Computed values

According to LAK, the (100) surface of orthorhombic Ag2GeS3 (Cmc2_1) (5.8 Å slab) (remark: doubtful: it includes the strain energy of another functional's geometry) has a surface energy of 0.2 J/m².

At the PBEsol level, the (110) surface of AlSb (F-43m) (19.6 Å film) shows a surface energy of 0.6 J/m².